Simulation summary

Formula  Case  Method  Remark  Result
Cl-Si(100) surface (2×1, 1 Cl on each dimer atom)  etch step (*Si)2(*SiCl)SiCl → the surface without it + SiCl2(g) (SiCl2 leaving, with its neighbour's Cl; biaxially strained by -2%), 1.14 nm² surface cell  HSE06-D3(BJ)//r2SCAN+rVV10  its k-points omit Γ, so the gap may be too wide  calculated gap of the thin slab with its surface states (before the step) 1.89 eV; highest occupied level of the slab (before the step, relative to vacuum) -6.31 eV; lowest unoccupied level of the slab (before the step, relative to vacuum) -4.42 eV
α-cristobalite SiO2(101) with 4.9 single silanols per nm²  etch step (*O)3Si(SH) + HCl(g) → (*O)2SiCl(SH) + *OH (HCl breaking the Si-O back bond), 1.63 nm² cell  HSE06-D3(BJ)//r2SCAN+rVV10  -  calculated gap of the thin slab with its surface states (before the step) 6.45 eV; highest occupied level of the slab (before the step, relative to vacuum) -7.90 eV; lowest unoccupied level of the slab (before the step, relative to vacuum) -1.45 eV; calculated gap of the thin slab with its surface states (at the transition state) 5.82 eV; calculated gap of the thin slab with its surface states (with the products adsorbed) 5.96 eV